According to GGA-PBEsol, triclinic Cd₂Zn₄Se₄STe (P1) (using the Mg₂Zn₄Se₄STe cell parameters) (remark: doubtful) has an average ε∞ of 7.409 and an orientationally averaged refractive index in the long-wavelength limit of 2.722. At the PET-OMat-S (machine-learned potential) level, trigonal GeSi₆C (P3m1) (using the SnSi₆C cell parameters) shows a lowest zone-center optical phonon frequency (negative if imaginary) of 80.62 cm^-1.